{"compound": "Fe4CoPdNi2", "space_group": "Amm2", "method": "DFT (PBEsol)", "unit cell dimension a [Å]": 4.136, "b [Å]": 5.069, "c-axis lattice parameter [Å]": 8.749, "theoretical density [g/cm³]": 9.164, "avg. NN distance rNN [Å]": 2.479, "minimum first-shell coordination distance d_min of Fe [Å]": 2.453}